ZrSiO4, (110) film, about 9 Å thick by GGA-PBEsol → IP 7.85 eV